Simulation summary

At the r2SCAN-D4//ωB97X-D3(BJ) level, the reactant complex of the gas-phase ligand exchange Pt(CH3)2(cod) + AlI3 → Pt(CH3)(cod)I + Al(CH3)I2 (singlet; cod: 1,5-cyclooctadiene) (remark: not checked against measurements) shows an enthalpy at 298 K relative to the separated reactants of -73.6 kJ/mol.

At the ωB97M-V//ωB97X-D3(BJ) level, the reactant complex of the gas-phase ligand exchange Sc(acac)3 + AlH3 → ScH(acac)2 + AlH2(acac) (singlet; acac: acetylacetonate) (remark: not checked against measurements) shows an enthalpy at 298 K relative to the separated reactants of -103.8 kJ/mol.

According to PBE0-D3(BJ)//ωB97X-D3(BJ), the product complex for the gas-phase abstraction reaction Zn(C₂H₅)₂ + O → Zn(C₂H₄)(C₂H₅) + OH (on the triplet surface) (remark: not checked against measurements) has an enthalpy at 298 K relative to the separated reactants of -209.8 kJ/mol.

At the ωB97M-V//ωB97X-D3(BJ) level, the reactant complex (RC) of the oxidative addition Ru(CO)₃(g) + HBr(g) → RuHBr(CO)₃(g) (calculated as a singlet) (remark: not checked against measurements) shows an enthalpy at 298 K relative to the separated reactants of -72.2 kJ/mol.

At the r2SCAN-D4//ωB97X-D3(BJ) level, the product complex of the gas-phase ligand exchange WOF4 + Al(N(CH3)2)3 → WO(N(CH3)2)F3 + Al(N(CH3)2)2F (singlet) (remark: not checked against measurements) shows an enthalpy at 298 K relative to the separated reactants of -218.1 kJ/mol.

At the ωB97M-V//ωB97X-D3(BJ) level, an intermediate of the gas-phase ligand exchange ZrF4 + TiCl4 → ZrClF3 + TiCl3F (singlet, with both the old and the new bonds) (remark: not checked against measurements) shows an enthalpy at 298 K relative to the separated reactants of -31.3 kJ/mol.

According to PBE0-D3(BJ)//ωB97X-D3(BJ), the product complex of the gas-phase ligand exchange Zr(N(CH3)2)4 + SiH2Cl2 → Zr(N(CH3)2)3Cl + SiH2ClN(CH3)2 (calculated as a singlet) (remark: not checked against measurements) has an enthalpy at 298 K relative to the separated reactants of -138.6 kJ/mol.

At the PW6B95-D3(BJ)//ωB97X-D3(BJ) level, the reactant complex of the gas-phase abstraction RhH(CO)4 + NH2 → Rh(CO)4 + NH3 (doublet) (remark: not checked against measurements) shows an enthalpy at 298 K relative to the separated reactants of -7.4 kJ/mol.

According to r2SCAN-D4//ωB97X-D3(BJ), the entrance-channel complex of the gas-phase abstraction reaction Al(N(CH₃)₂)3 + Br -> Al(CH₃NCH₂)(N(CH₃)₂)2 + HBr (doublet state) (remark: not checked against measurements) has an enthalpy at 298 K relative to the separated reactants of -243.4 kJ/mol.

At the ωB97M-V//ωB97X-D3(BJ) level, the reactant complex (RC) of the oxidative addition RhH(CO)₃(g) + N₂H₄(g) → RhH(NH₂)₂(CO)₃(g) (calculated as a singlet) (remark: not checked against measurements) shows an enthalpy at 298 K relative to the separated reactants of -46.3 kJ/mol.

According to r2SCAN-D4//ωB97X-D3(BJ), the precursor complex for gas-phase protolysis, Hf(N(CH₃)₂)4 + CH₃OH → Hf(N(CH₃)₂)3(CH₃O) + HN(CH₃)₂ (calculated as a singlet) (remark: not checked against measurements) has an enthalpy at 298 K relative to the separated reactants of -44.3 kJ/mol.

According to r2SCAN-D4//ωB97X-D3(BJ), the product complex of the gas-phase ligand exchange Ni(CH2CHCH2)2 + GeH4 → NiH(CH2CHCH2) + GeH3CH2CHCH2 (singlet) (remark: not checked against measurements) has an enthalpy at 298 K relative to the separated reactants of 2.2 kJ/mol.

At the r2SCAN-D4//ωB97X-D3(BJ) level, the product complex of the gas-phase ligand exchange TaH2(CH3O)3 + AlH3 → TaH3(CH3O)2 + AlH2(CH3O) (singlet) (remark: not checked against measurements) shows an enthalpy at 298 K relative to the separated reactants of -164.2 kJ/mol.

At the r2SCAN-D4//ωB97X-D3(BJ) level, the reactant complex (RC) of the protolysis Nb(CH₃O)F₄(g) + CH₃OH(g) → Nb(CH₃O)₂F₃(g) + HF(g) (calculated as a singlet) (remark: not checked against measurements) shows an enthalpy at 298 K relative to the separated reactants of -88.6 kJ/mol.

According to PBE0-D3(BJ)//ωB97X-D3(BJ), the product complex of the gas-phase silylation Ta((CH3)3CN)(N(CH3)2)3 + SiHCl3 → Ta((CH3)3CN)(N(CH3)2)2(SiCl3) + HN(CH3)2 (calculated as a singlet) (remark: not checked against measurements) has an enthalpy at 298 K relative to the separated reactants of -53.5 kJ/mol.

According to PW6B95-D3(BJ)//ωB97X-D3(BJ), the reactant complex (RC) of the silylation MoI₄(g) + SiH₂Cl₂(g) → Mo(SiHCl₂)I₃(g) + HI(g) (on the triplet surface) (remark: not checked against measurements) has an enthalpy at 298 K relative to the separated reactants of -16.4 kJ/mol.

According to ωB97M-V//ωB97X-D3(BJ), the reactant complex of the gas-phase ligand exchange Hf(N(CH3)2)4 + Zn(C2H5)2 → Hf(N(CH3)2)3(C2H5) + Zn(N(CH3)2)(C2H5) (singlet) (remark: not checked against measurements) has an enthalpy at 298 K relative to the separated reactants of -45.0 kJ/mol.

According to r2SCAN-D4//ωB97X-D3(BJ), the reactant complex (RC) of the oxidative addition W(CO)₅(g) + H₂S(g) → WH(SH)(CO)₅(g) (calculated as a singlet) (remark: not checked against measurements) has an enthalpy at 298 K relative to the separated reactants of -108.8 kJ/mol.

According to PBE0-D3(BJ)//ωB97X-D3(BJ), the reactant complex of the gas-phase protolysis TaF5 + CH3SH → Ta(CH3S)F4 + HF (singlet) (remark: not checked against measurements) has an enthalpy at 298 K relative to the separated reactants of -77.0 kJ/mol.

According to ωB97M-V//ωB97X-D3(BJ), the product complex of the gas-phase abstraction SiH(N(CH3)2)3 + O → Si(N(CH3)2)3 + OH (on the triplet surface) (remark: not checked against measurements) has an enthalpy at 298 K relative to the separated reactants of -51.9 kJ/mol.

According to r2SCAN-D4//ωB97X-D3(BJ), the post-reaction complex of the gas-phase protolysis Hf(N(CH₃)₂)4 + HI → Hf(N(CH₃)₂)3I + HN(CH₃)₂ (calculated as a singlet) (remark: not checked against measurements) has an enthalpy at 298 K relative to the separated reactants of -170.0 kJ/mol.

At the r2SCAN-D4//ωB97X-D3(BJ) level, the reactant complex of the gas-phase insertion MoHCp(CO)3 + SiH2 → Mo(SiH3)Cp(CO)3 (calculated as a singlet) (remark: not checked against measurements) shows an enthalpy at 298 K relative to the separated reactants of -71.4 kJ/mol.

At the PBE0-D3(BJ)//ωB97X-D3(BJ) level, the reactant complex of the gas-phase abstraction Al(CH3CH(CH3)O)(CH3)2 + CF3 → Al(CH3CH(CH2)O)(CH3)2 + CHF3 (doublet state) (remark: not checked against measurements) shows an enthalpy at 298 K relative to the separated reactants of -12.4 kJ/mol.

According to r2SCAN-D4//ωB97X-D3(BJ), an intermediate of the gas-phase ligand exchange Mo(CH2CHCH2)Cp(CO)2 + Al(CH3)2Cl → MoCpCl(CO)2 + Al(CH2CHCH2)(CH3)2 (spin multiplicity 1, containing both the breaking and the forming bonds) (remark: not checked against measurements) has an enthalpy at 298 K relative to the separated reactants of 6.7 kJ/mol.